formula & space group & system & functional & remark & result \\
\hline
ordered Mg$_{0.2}$Cd$_{0.4}$Zn$_{0.4}$O & R3m & (10-10) plane strained biaxially by -1% & r²SCAN & - & elastic strain energy 1.420 meV atom⁻¹; mean in-plane normal stress in the tension-positive convention -1.673 GPa \\
SnSr$_{2}$I$_{6}$ & C2/m & - & LDA & doubtful: it includes the strain energy of another functional's geometry & E$_{f}$ -1.62 eV/atom \\
1T-NbSe$_{2}$ & P-3m1 & +5.4% [11-20]/[0001] shear strain & vdW-DF-C09 & - & N(E) within ~0.2 eV of E$_{F}$ 0.579 states/eV per atom; ⟨v$_{F}$⟩ 4.805 10⁵ m/s; elastic strain energy 4.393 meV atom⁻¹; τ 1.188 GPa \\
Al$_{3}$Ru$_{2}$Rh & P4/mmm & - & r²SCAN & - & ρλ figure of merit for c-axis transport 10.36 10⁻¹⁶ Ω m² \\